* InGaAlP3 (space group P3m1): DFT-LDA m_h* (harmonic average over directions) 0.222 m0